Simulation summary

According to mBEEF, a tantalum atom occupying a niobium lattice site (TaNb) in NbRuCu in I4mm (site fraction 1/9) (remark: doubtful: it includes the strain energy of another functional's geometry) has a substitutional energy of -0.15 eV. At the LDA level, a selenium atom occupying an antimony lattice site (SeSb) in ordered Ga0.5Al1.5NSb in Cmm2 (site fraction 1/8) (remark: doubtful: it includes the strain energy of another functional's geometry) shows a substitutional energy of -0.98 eV. According to N12, a phosphorus atom occupying a selenium lattice site (PSe) (site 2 of 2) in ScInSe2 in R3m (site fraction 1/14) has a substitutional energy of 1.36 eV. According to r2SCAN+D3(BJ), a palladium atom occupying a silicon lattice site (PdSi) in Mg2SiO4 in P-3m1 (site fraction 1/6) has a substitutional energy of 9.94 eV. At the SevenNet-l3i5+D3(BJ) (machine-learned potential) level, a sulfur atom occupying a chlorine lattice site (SCl) in Cs4HClBr2 in P2/m (site fraction 1/4) shows a substitutional energy of 2.45 eV. At the r2SCAN+SOC level, Cu substituting for Zn in SrZn2P2 in I4/mmm (1 in 10) shows a substitutional energy of 0.57 eV. According to r2SCAN, a cadmium atom occupying a lithium lattice site (CdLi) in B3 LiCl (site fraction 1/27) has a substitutional energy of 3.79 eV. At the HSE06 level, Cl substituting for C in rock-salt TiC in Fm-3m (1 in 27) (remark: doubtful) shows a substitutional energy of 0.79 eV.